Computed values

Crystal & Symmetry & Case & Functional & Remark & Result \\
\hline
monoclinic ZrO2 & P21/c & C on O's site next to Ge on Zr's site, charge +1, spin 1/2, on the O site with 4 Zr at a mean 2.21 Å, about C1 symmetry, nucleus: O with 3 Zr at 2.09 to 2.22 Å, 2.83 Å from the atom with the most spin & PBEsol on HSE06 geometries & this charge is never the stable one & ¹⁷O isotropic hyperfine coupling constant -4.82 MHz; ¹⁷O anisotropic HFCC A_aniso (A∥ = A_iso + 2A_aniso) -1.38 MHz; ¹⁷O quadrupole coupling constant 0.80 MHz; net unpaired spin inside the atomic Voronoi polyhedron 0.010 electrons \\
alpha-quartz SiO2 & P3221 & S on O's site next to a vacancy of O, charge +1, spin 1/2, about C1 symmetry, nucleus: O with 2 Si at 1.61 Å, 4.64 Å from the atom with the most spin & r2SCAN on HSE06 geometries & this charge is never the stable one; in a test radical the isotropic part was over 25% off the all-electron value & ¹⁷O isotropic hyperfine coupling constant -14.8 MHz; ¹⁷O anisotropic HFCC A_aniso (A∥ = A_iso + 2A_aniso) -1.42 MHz \\